* tetragonal AgAu2Zn [P4/mmm, #123], pressure: 3 GPa: DFT-r2SCAN (remark: doubtful: two programs disagree under PBEsol) c-axis lattice parameter 7.206 Å, first-shell Ag bond distance (max.) 2.994 Å